First-principles data

formula  case  functional  remark  result
monoclinic zirconium dioxide  carbon atom occupying an oxygen lattice site, O site with Zr coordination number 3 and average bond distance 2.09 Å, supercell moment 1 μB for charge +1, 0 μB for charge 0, metastable atomic arrangement for charge 0  DFT-HSE06  one charge is never the lowest (negative U); the host also self-traps holes; such barriers missed their lab check, and real ones can be far lower  classical hole capture barrier at charge 0 from the configuration coordinate diagram 1.42 eV; Marcus barrier for hole capture in charge state 0 1.44 eV
InGaZnO4 quenched into the amorphous state at 270 K ps⁻¹  O atom (bonded to 3 In and 1 Zn; 2.60 Å from the defect) at an O vacancy with one H 4.0 Å away (charge +1; as H on metal; the missing O was bonded to 1 In and 2 Zn; the metals nearest to the vacant site are Zn at 1.8 Å, In at 2.2 Å, Zn at 2.3 Å, In at 2.8 Å and Ga at 3.1 Å)  LAK on r2SCAN geometries  such values missed their lab check; a learned potential made the glass; includes a lasting rearrangement of the glass  oxygen-17 quadrupolar coupling C_Q 1.81 MHz
gaseous Zr(NEt2)  name: (diethylamido)zirconium  binary-encounter-Bethe (BEB) theory on G0W0 levels//ωB97X-D3(BJ)  not checked against measurements; a ground state's spin is unsure  maximum total electron-impact ionization cross section 21.7 Å²; energy of the electron-impact ionisation cross-section maximum 62 eV
amorphous In-Ga oxide (In:Ga = 1:5)  H atom (of a hydroxyl; nearest O at 0.972 and 2.16 Å; its O has Ga at 1.90 Å (which has 4 O), In at 2.27 Å (6 O), In at 2.35 Å (6 O)) at interstitial H (charge +1; as a hydroxyl; nearest metals Ga at 2.3 Å, In at 2.6 Å, Ga at 2.7 Å, In at 2.9 Å and In at 2.9 Å)  DFT-r2SCAN  such values missed their lab check, which had only other elements; a learned potential made the glass  quadrupolar coupling C_Q(²H) 0.275 MHz; EFG asymmetry parameter η 0.08